Calculated properties

compound & symmetry & theory & remark & energy relative to the I4/mcm structure [meV/atom] \\
\hline
SrNbO3 & R-3c & mBEEF & doubtful: it includes the strain energy of another functional's geometry & 0.22 \\
RhIn2 & Fm-3m & RPA@r2SCAN & doubtful: it includes the strain energy of another functional's geometry & 63.49 \\
fluorite-type Al2Cu & - & HSE06 hybrid DFT & doubtful: it includes the strain energy of another functional's geometry & -24.51 \\